[r²SCAN+rVV10] Si3Ge5 (P-42m), neutral Ge monovacancy (V_{Ge}) (next to 1 Ge and 3 Si), Si-rich chemical potentials, 32 atoms per supercell, biaxial ε_∥ = -1% in (001) (remark: doubtful: it includes the strain energy of another functional's geometry): energy of formation = 4.0 eV
[PET-OMat-S (machine-learned potential)] Pb5S4Te (I4/m), neutral Te-on-S antisite (Te_{S}), 30-atom cell, chemical potentials of the pure elements: energy of formation = 0.4 eV
[DFT (PBE)] Ag4Br3Cl (Pm-3m), neutral H at an interstitial site (H_{i}), calculated in a cell of 32 atoms: largest host-atom relaxation distance = 0.984 Å
[r²SCAN+D3(BJ)] ZrTiS3Se (P3m1), Sb substituting for Zr, 1 in 4: unit-cell edge length a = 3.598 Å, unit cell dimension c = 11.71 Å, average distance from the dopant site to its 6 nearest neighbors = 2.564 Å, relative variation of the volume per atom = 1.128 %